| Formula | Space group | Case | Method | Result |
|---|---|---|---|---|
| Sm2ZrS5 | Pnma | at 300 K | r2SCAN meta-GGA | median free path (heat carriers) 52 nm; median speed (heat carriers) 2.7 km/s; median lifetime (heat carriers) 15 ps |
| Mg2ZnF6 | P-3m1 | at 600 K | r2SCAN meta-GGA | frequency below which heat is carried (50%) 68 cm-1; frequency below which heat is carried (90%) 221 cm-1 |
| NbFeMn₂O₆ | R3 | T = 300 K | r2SCAN+U | lattice thermal conductivity (a) 5.2 W/(m K); lattice thermal conductivity (b) 5.2 W/(m K); lattice thermal conductivity (c) 4.9 W/(m K) |
| PbK₄O₄ | P1̄ | electrons in the conduction band | r2SCAN + spin-orbit coupling | Seebeck coefficient at 900 K (doping 1e+18 per cm³) -566 μV/K; Seebeck coefficient at 900 K (doping 1e+19 per cm³) -369 μV/K; Seebeck coefficient at 900 K (doping 1e+20 per cm³) -182 μV/K; Seebeck coefficient at 900 K (doping 1e+21 per cm³) -43 μV/K |